the reaction cyclo[CCHCHCH(O)CHCH]* + O* → cyclo[CCCHCH(O)CHCH]* + OH* on Ir(100) by harmonic transition-state theory on rev-vdW-DF2 (remark: this method missed its lab check on barriers; the barrier may be too low, as DFT didn't follow the whole path) => log10 of the forward rate constant in s⁻¹ (200 °C, per site at unit coverages) 0.2, log10 of the forward rate constant in s⁻¹ (300 °C, per site at unit coverages) 2.4, log10 of the forward rate constant in s⁻¹ (400 °C, per site at unit coverages) 4.0, log10 of the backward rate constant in s⁻¹ (300 °C, per site at unit coverages) 1.7
Cl migration from CuCl* onto adsorbed Al(N(CH3)2)2, leaving Al(N(CH3)2)2Cl* and Cu*, at the Al/Cu-terminated η2-CuAl(001) surface with axes b < c < a by harmonic transition-state theory on r2SCAN+rVV10//rev-vdW-DF2 (remark: the same calculation in rev-vdW-DF2 missed its lab check on barriers) => log10 of the forward rate constant in s⁻¹ (200 °C, per site at unit coverages) 0.5, log10 of the forward rate constant in s⁻¹ (300 °C, per site at unit coverages) 2.6, log10 of the forward rate constant in s⁻¹ (400 °C, per site at unit coverages) 4.2, log10 of the backward rate constant in s⁻¹ (300 °C, per site at unit coverages) 5.5